Simulation summary

According to HSE06-D3(BJ)//r²SCAN+rVV10, the reaction AsH3(g) + Cl* → AsH2* + HCl(g) (exchange with a surface group; the two bonds swap partners) at a surface Si atom on Cl-passivated Si(111) (1.15 nm² cell) (remark: its k-points omit Γ, so the gap may be too wide) has a theoretical electronic gap of the thin slab model with its surface states prior to the reaction step of 1.62 eV, a slab HOMO energy vs. vacuum before reaction of -6.32 eV, an E_LUMO − E_vac of the slab before reaction of -4.70 eV, a theoretical HOMO–LUMO gap of the thin slab at the TS (including surface states) of 1.64 eV, a theoretical thin-slab Eg including surface states after reaction and desorption of any gaseous byproduct of 1.62 eV and a slab HOMO energy vs. vacuum after reaction (any gas-phase product removed) of -6.14 eV.
According to HSE06-D3(BJ)//r²SCAN+rVV10, the etch step (*O)SiF3 + HCl(g) + NH3(g) → *OH + NH3(g) + SiClF3(g) (HCl breaking the last Si-O back bond, with NH3 as the proton's relay; once the site has reacted with 1 HF) on SiO₂(0001) (α-quartz, 9.7 geminal SiOH/nm²) (1.44 nm² cell) has a theoretical thin-slab bandgap (before the etch step, surface states included) of 7.45 eV, a slab HOMO energy vs. vacuum before the reaction step of -9.12 eV, a vacuum-aligned LUMO level of the starting slab of -1.67 eV, a theoretical Eg (thin slab with surface states, after the step, any gaseous product desorbed) of 7.42 eV, a highest occupied energy level of the slab relative to vacuum after the reaction step and removal of any gaseous product of -9.06 eV and a lowest unoccupied energy level of the slab relative to vacuum after the reaction step and removal of any gaseous product of -1.64 eV.
At the HSE06-D3(BJ)//r²SCAN+rVV10 level, the etch step (*N)2(*NH)Hf(NH2) + HF(g) + H2O(g) → (*N)2(*NH)HfF + H2O(g) + NH3(g) (HF replacing NH2, with H2O as the proton's relay; Hf in place of the reacting Si atom; the site also has a dative bond to *NH) on β-Si₃N₄(0001) with NH₂ and NH coverages of 6.0 and 6.0 nm⁻² (1.50 nm² cell) (remark: the saddle covers only a later part of the step; the saddle may be that of another motion) shows a theoretical HOMO–LUMO gap of the thin slab at the transition state, including surface states of 4.31 eV.
According to r²SCAN+rVV10, the etch step (*Si)Si(OH)3 + H2O(g) + H2O(g) → *SiH + H2O(g) + Si(OH)4(g) (H2O breaking the last Si-Si back bond, with a second H2O as the proton's relay; once the site has reacted with 2 H2O) on Si0.5Ge0.5(100)-(2×1), with one H on each dimer atom (at the Si that starts bonded to O at 1.63, O at 1.64, O at 1.65 and Si at 2.36 Å, whose 2.36 Å bond breaks, 1.22 nm² cell) (remark: its k-points omit Γ, so the gap may be too wide; may include the relief of strain in an etched pit; one random arrangement of the alloy) has a theoretical Eg (thin slab with surface states, after the step, any gaseous product desorbed) of 1.83 eV.
At the HSE06-D3(BJ)//r²SCAN+rVV10 level, the etch step Cl2(g) → Cl (on 1 O) + Cl (on 1 Zn) (Cl2 breaking its Cl-Cl bond) on bare a-InGaZnO₄ (1.16 nm² cell) (remark: one patch of a glass that a learned potential made) shows a theoretical thin-slab bandgap (before the etch step, surface states included) of 2.99 eV, a slab HOMO energy vs. vacuum before the reaction step of -8.03 eV, a vacuum-aligned LUMO level of the starting slab of -5.04 eV and a theoretical energy gap Eg of the thin slab with its surface states after reaction, before product desorption of 3.05 eV.
At the HSE06-D3(BJ)//r²SCAN+rVV10 level, the etch step (*Ge)2(*GeH)GeH + H2O(g) + H2O(g) → (*Ge)2(*GeH)Ge(OH) + H2(g) + H2O(g) (H2O replacing H, with a second H2O as the proton's relay) on H-Ge(100) surface (2×1, 1 H on each dimer atom) (1.28 nm² cell) (remark: its k-points omit Γ, so the gap may be too wide) shows a theoretical thin-slab bandgap (before the etch step, surface states included) of 1.74 eV, a slab HOMO energy vs. vacuum before the reaction step of -5.12 eV, a vacuum-aligned LUMO level of the starting slab of -3.38 eV, a theoretical HOMO–LUMO gap of the thin slab at the transition state, including surface states of 1.76 eV, a theoretical Eg (thin slab with surface states, after the step, any gaseous product desorbed) of 1.75 eV and a highest occupied energy level of the slab relative to vacuum after the reaction step and removal of any gaseous product of -5.13 eV.